Computed values

- Si grain-boundary diffusion in fcc Al along the Σ5 (210)[001] symmetric tilt boundary: DFT-PBEsol (remark: the same calculation in r2SCAN missed its lab check) diffusion barrier of the Si_AlV_Al pair along [001] 0.51 eV, diffusion barrier of the Si_AlV_Al pair along [1$\bar{2}$0] 0.58 eV, barrier to silicon migration by an interstitial or interstitialcy mechanism along [001] 0.50 eV, barrier to silicon migration by an interstitial or interstitialcy mechanism along [1$\bar{2}$0] 0.90 eV